compound, symmetry, case, functional, remark, result
amorphous SiO2 with 4.1 F atoms/nm², -, "band of the Si-F stretch of F bonded to Si (4 modes per cell), cell area 1.5 nm²", DFT (PBEsol), "such values missed their lab check in r2SCAN+rVV10; one small patch, and a learned potential made the glass", intensity-weighted band center in the harmonic approximation 939 1/cm
2H-WS2, P63/mmc, "C on S's site next to a vacancy of W, 2H polytype, at the measured lattice, charge 0, C1 symmetry, local vibrational mode: the 3rd highest of 6", DFT (PBEsol), -, mode frequency (harmonic) 481 1/cm
"Si0.5Ge0.5(100) with OH on the Si atom and H on the Ge atom of every dimer, alternating sides along the row", -, "band of the umbrella of CH3 bonded to Si (3 modes per cell) at the reacting site after the step O-H* + SiMe3(NMe2) → O-SiMe3* + HNMe2, cell area 1.2 nm²", r²SCAN+rVV10, one random arrangement of the alloy; the product may have lower forms, intensity-weighted band center in the harmonic approximation 1260 1/cm; harmonic frequency with H replaced by D 1002 1/cm
hydroxylated (-111) face of monoclinic-phase HfO2 with singly coordinated OH at 2.3 nm⁻² and bridging OH at 2.3 nm⁻², -, "band of the twist of CH2 bonded to two C (mixed with the twist of CH2 bonded to C and Si; one mode per cell) at the reacting site after the step O-H* + Si(nPr)Cl3 → O-Si(nPr)Cl2* + HCl, cell area 1.3 nm²", DFT (PBEsol), such values missed their lab check in r2SCAN+rVV10; the product may have lower forms, harmonic normal-mode frequency 1266 1/cm
(0001)-oriented α-Al2O3 with a hydroxylated surface (15.3 bridging OH sites/nm²), -, "band of the C-O stretch of CO bonded to Ru (the lower in wavenumber of 2 such; one mode per cell) at the reacting site after the step Ru(chd)(CO)3 → Ru(chd)(CO)2* + CO (chd = 1,3-cyclohexadiene), cell area 1.4 nm²", rev-vdW-DF2, such values missed their lab check in r2SCAN+rVV10; the product may have lower forms, harmonic normal-mode frequency 1910 1/cm
β-Si3N4(0001) with 6.0 NH2/nm² and 6.0 NH/nm², -, "band of the bend of NH bonded to two Si (mixed with the torsion of NH2 bonded to Si; the lower in wavenumber of 2 such; one mode per cell) at the reacting site after the step N-H* + HfCl4 → N-HfCl3* + HCl, cell area 1.5 nm²", r²SCAN+rVV10, such values missed their lab check in r2SCAN+rVV10; the product may have lower forms, harmonic normal-mode frequency 693 1/cm; harmonic frequency with H replaced by D 493 1/cm
"4H-SiC(0001), with one OH on each top Si atom", -, "band of the bend of OH bonded to Hf and Si (2 modes per cell) at the reacting site after the step O-H* + HfCl4 → O-HfCl3* + HCl, 1.0 nm² cell", r²SCAN+rVV10, an idealized termination; the product may have lower forms, intensity-weighted band center in the harmonic approximation 1114 1/cm; harmonic frequency with H replaced by D 838 1/cm
wurtzite GaN, P63mc, "Si on Ga's site next to Zn on Ga's site, charge 0, C1 symmetry, local vibrational mode: the highest of 8, mainly a stretch of N-Si", DFT (r2SCAN), -, mode frequency (harmonic) 829 1/cm; wavenumber ν̃ in the harmonic approximation (Si-30 replacing Si-28 on the defect's Si site) 822 1/cm; ν̃_harm (¹⁴N → ¹⁵N at an N 1.74 Å from the defect Si) 810 1/cm
clean Mo(110), -, "band of the bend of CH bonded to two C and two Mo (the 7th highest in wavenumber of 7 such; 3 modes per cell) at the reacting site before the step C5H5* → C5H4* + H* (earlier: Cp is adsorbed alone), cell area 1.1 nm²", rev-vdW-DF2, such values missed their lab check in r2SCAN+rVV10, intensity-weighted band center in the harmonic approximation 750 1/cm
bare Ir(111), -, "band of the antisymmetric C-H stretch of CH3 bonded to N (the 3rd highest in wavenumber of 3 such; 3 modes per cell) at the reacting site after the step Hf(NMe2)4 → Hf(NMe2)3* + NMe2*, 1.0 nm² cell", r²SCAN+rVV10, such values missed their lab check in r2SCAN+rVV10; the product may have lower forms, intensity-weighted band center in the harmonic approximation 2948 1/cm; fundamental frequency in the Morse oscillator model 2814 1/cm; harmonic frequency with H replaced by D 2181 1/cm
otherwise hydrogen-covered germanium (110) face, -, "band of the Ge-H stretch of GeH bonded to three Ge (one mode per cell) beside the reacting site before the step SiH4(g) → SiH3* + H* (at two bonded surface atoms (bare Ge and bare Ge)), cell area 1.4 nm²", r²SCAN+rVV10, -, harmonic normal-mode frequency 2020 1/cm; fundamental frequency in the Morse oscillator model 1939 1/cm; harmonic frequency with H replaced by D 1438 1/cm
fully passivated Si(100)-2×1 with one NH2 on each dimer atom along one side of the row and one H on each along the other, -, "band of the rock of CH3 bonded to C (mixed with the C-C stretch of CH3 bonded to C; the higher in wavenumber of 2 such; 2 modes per cell) at the reacting site after the step N-H* + Hf(NEtMe)4 → N-Hf(NEtMe)3* + HNEtMe, cell area 1.2 nm²", r²SCAN+rVV10, the product may have lower forms, intensity-weighted band center in the harmonic approximation 1066 1/cm; harmonic frequency with H replaced by D 900 1/cm
a-InGaZnO4 with 6.9 surface OH sites per nm², -, "band of the Ga-O stretch of OH bonded to Ga and W (mixed with the antisymmetric W-F stretch of F bonded to W; Ga-F stretch of F bonded to Ga and W; one mode per cell) at the reacting site after the step O-H* + WF6 → O-WF5* + HF, cell area 1.2 nm²", rev-vdW-DF2, "such values missed their lab check in r2SCAN+rVV10; one small patch, and a learned potential made the glass; the product may have lower forms", harmonic normal-mode frequency 557 1/cm
cubic gallium arsenide, -, "Te-Be pair (Te_As–Be_Ga), charge 0, C3v symmetry, local vibrational mode: the highest of 2, 2-fold degenerate", RPBE at r²SCAN's lattice, -, harmonic frequency calculated in the 64-atom host supercell with one k-point 525 1/cm
clean Rh(111), -, "band of the C-H stretch of CH3 bonded to N (the lower in wavenumber of 2 such; 2 modes per cell) at the reacting site after the step SiMe3(NMe2) → SiMe3* + NMe2*, cell area 1.0 nm²", rev-vdW-DF2, such values missed their lab check in r2SCAN+rVV10; the product may have lower forms, intensity-weighted band center in the harmonic approximation 2768 1/cm
"La2O3(0001) (hexagonal, hydroxylated, 10.0 OH/nm²)", -, "band of the bend of OH bonded to Hf and two La (the 2nd highest in wavenumber of 3 such; one mode per cell) at the reacting site after the step O-H* + HfCl4 → O-HfCl3* + HCl, cell area 1.2 nm²", r²SCAN+rVV10, such values missed their lab check in r2SCAN+rVV10; one of several forms of this termination; the product may have lower forms, harmonic normal-mode frequency 791 1/cm; harmonic frequency with H replaced by D 581 1/cm
cubic yttrium oxide, Ia-3, "Si-Ca pair (Si_Y–Ca_Y), charge +1, C1 symmetry, local vibrational mode: the highest of 4, mainly a stretch of O-Si", HSE06 at r²SCAN's lattice, "its lab check passed, but had no case like this", mode frequency (harmonic) 817 1/cm
2H-aluminum nitride, -, "N self-interstitial (N_i), charge -3, Cs symmetry, further mode above the host's phonon bands: the only one, largest on an N with 4 Al as neighbours", DFT (r2SCAN), -, mode frequency (harmonic) 1056 1/cm
bare Ru(0001), -, "band of the symmetric C-H stretch of CH2 bonded to N and Ru (mixed with the symmetric C-H stretch of CH3 bonded to N; one mode per cell) at the reacting site after the step NMe2* → MeN=CH2* + H* (earlier: NMe2 is adsorbed alone), 1.0 nm² cell", r²SCAN+rVV10, such values missed their lab check in r2SCAN+rVV10; the product may have lower forms, harmonic normal-mode frequency 2936 1/cm; fundamental frequency in the Morse oscillator model 2796 1/cm; harmonic frequency with H replaced by D 2123 1/cm
clean Al(111), -, "gain peak (mostly the umbrella of CH3 bonded to Al) in the infrared difference spectrum (after less before, reacting groups only, field normal to the surface, 20 cm-1 line width) of the step SiMe3* → SiMe2* + Me* (earlier: SiMe3(NMe2) dissociates at its bond to NMe2), cell area 1.1 nm²", r²SCAN+rVV10, such values missed their lab check in r2SCAN+rVV10; the product may have lower forms, harmonic normal-mode frequency 1185 1/cm
CuAu-I ordered In0.5Ga0.5As, P-4m2, "vacancy-Si pair (V_As–Si_Ga), In and Ga in alternate (001) planes (the real alloy is mostly random), charge 0, Cs symmetry, local vibrational mode: the 3rd highest of 3", RPBE at r²SCAN's lattice, may lie within the host's longitudinal optical band, harmonic frequency calculated in the 64-atom host supercell with one k-point 280 1/cm
cubic boron arsenide, -, "C replacing As (C_As), charge -1, Td symmetry, local vibrational mode: the 2nd highest of 4, mostly of atoms other than the defect's C, 3-fold degenerate, in a phonon gap", PBEsol at r²SCAN's lattice, "its lab check passed, but had no case like this", harmonic frequency calculated in the 64-atom host supercell with one k-point 579 1/cm
Si0.25Ge0.75(001)-2×1:H (termination intact outside the reaction site), -, "band of the antisymmetric stretch of H bonded to B and Si (mixed with the symmetric stretch of H bonded to B and Si; one mode per cell) at the reacting site after the step B2H6(g) → BH3* + BH3(g) (at the two atoms of one dimer (bare Si and bare Si)), cell area 2.5 nm²", rev-vdW-DF2, the product may have lower forms, harmonic normal-mode frequency 1265 1/cm